Computed values

| crystal | space group | system | method | volume [Å³/atom] |
|---|---|---|---|---|
| Cl₃F | Cmc2₁, #36 | under 4 GPa | LDA | 17 |
| LaZr₃Al₈ | P3m1, #156 | - | PET-OMat-S (machine-learned potential) | 19 |
| ordered Ga₀.₂Al₀.₈As₀.₈Sb₀.₂ | Imm2, #44 | - | r2SCAN | 24 |
| ordered Pt₅In₀.₅Ga₀.₅ | C2/m, #12 | - | r2SCAN | 15 |
| Ca₂VO₃ | Immm, #71 | - | PBEsol | 12 |
| HfPt₂Au | I4/mmm, #139 | biaxial ε_∥ = +1%, (001) plane | HISS+SOC | 17 |
| YZrSb2 | R-3m | - | r2SCAN+SOC | 27 |
| KSrI3 | Cmcm | at 2 GPa | PBEsol | 38 |
| Mn6InGaC2 | Fm-3m | -1% uniaxial strain along [001] | PET-OMat-S (machine-learned potential) | 11 |
| InTaSe₄ | P2/c, #13 | - | HSE06 | 25 |
| CdAs₂ | I4₁22, #98 | biaxial ε_∥ = -4.5%, (110) plane | PET-OMat-S (machine-learned potential) | 25 |
| MgHfPd₂ | P4/mmm, #123 | - | HSE06 | 18 |